DFT results

- a-In–Ga–Zn–O with cation ratio In:Ga:Zn = 1:3:2, Ga atom (bonded to 4 O; 2.75 Å from the defect) at interstitial H (charge -1; as H on metal; nearest metals In at 1.8 Å, In at 2.3 Å, Ga at 2.4 Å, Ga at 2.7 Å and Ga at 3.1 Å): HSE06 on r2SCAN geometries (remark: such values missed their lab check; a learned potential made the glass; usually not the lowest form at this charge; includes a lasting rearrangement of the glass) ⁷¹Ga quadrupolar coupling constant C_Q -18.3 MHz
- amorphous oxide of Ga and Zn in the atomic ratio 2:1, Ga atom (bonded to 4 O; 3.78 Å from the defect) at an O vacancy (charge +2; the missing O was bonded to 3 Ga; nearest metals Ga at 2.0 Å, Ga at 2.5 Å, Ga at 3.1 Å, Ga at 3.5 Å and Ga at 3.5 Å): DFT-r2SCAN (remark: such values missed their lab check; a learned potential made the glass) ⁷¹Ga quadrupolar coupling constant C_Q 17.5 MHz, EFG asymmetry parameter η 0.52
- amorphous oxide of In and Ga in the atomic ratio 1:5, Ga atom (bonded to 4 O at 1.85 to 1.93 Å), defect-free quenched configuration #5: DFT-r2SCAN (remark: such values missed their lab check; a learned potential made the glass) ⁷¹Ga quadrupolar coupling constant C_Q 37.4 MHz, EFG asymmetry parameter η 0.49
- amorphous oxide of Ga and Zn in the atomic ratio 5:1, Ga atom (bonded to 4 O; 3.94 Å from the defect) at an O vacancy (charge +2; the missing O was bonded to 3 Ga; nearest metals Ga at 1.6 Å, Ga at 2.2 Å, Ga at 2.6 Å, Ga at 3.3 Å and Ga at 3.4 Å): LAK on r2SCAN geometries (remark: such values missed their lab check; a learned potential made the glass; includes a lasting rearrangement of the glass) ⁷¹Ga quadrupolar coupling constant C_Q 12.1 MHz